First-principles data

Calculations on an ordered monolayer of the alkyne C20H38 (R-C≡CH → RCC* + ½ H2, R = octadecyl) on unfunctionalized TiN(100) (coverage 4.48 molecules nm⁻², 2 per surface cell) with rev-vdW-DF2 (remark: this kind of calculation missed its lab check) yield a monolayer height, measured from the uncoated surface's highest atom to the molecules' highest atom with H omitted of 21.7 angstrom.